Computed values

crystal, symmetry, case, functional, atomic magnetic moment of cobalt [μB]
cubic AlSc, Pm-3m, cobalt incorporated on the scandium sublattice (Co_Sc), RPBE on r2SCAN geometries, 0.04
cubic AlMo3, Pm-3n, cobalt incorporated on the molybdenum sublattice (Co_Mo), RPBE on r2SCAN geometries, 0.51